formula & space group & system & functional & result \\
\hline
NF$_{3}$ & Fd-3, #203 & - & r2SCAN+rVV10 & net magnetic moment 0.00 μB per atom \\
tin tantalum sulfide (SnTaS$_{2}$) & P6$_{3}$/mmc, #194 & - & r2SCAN+rVV10 & mean ε2 of the transitions between bands from 800 to 2500 nm 10.9; mean absorption of a small sphere in water from 700 to 1350 nm 6.2 μm² per μm³; mean absorption of a small sphere in water from 400 to 700 nm 19.4 μm² per μm³ \\
TiGeSi & Cmcm, #63 & - & r2SCAN & density 5.40 g/cm³; energy above competing phases 57 meV/atom; states at Fermi level 0.23 per eV per atom \\
AuGa intermetallic & Pnma, #62 & - & PBEsol & shear modulus 27 GPa; Young's modulus 74 GPa \\
gallium aluminum nitride (GaAlN$_{2}$) & P3m1, #156 & - & r2SCAN & net magnetic moment 0.00 μB per atom \\
calcium tin oxide (CaSn$_{2}$O$_{5}$) & Cmcm, #63 & (110) surface & r2SCAN & ionization potential 6.37 eV \\
Th2Ni2InBi & I-42d & - & r2SCAN & density 10.39 g/cm³; energy above competing phases -11 meV/atom; cohesive energy 4.93 eV/atom \\
NaLiSi$_{12}$C$_{12}$ & P3m1, #156 & - & r2SCAN & density 2.94 g/cm³; cohesive energy 6.00 eV/atom \\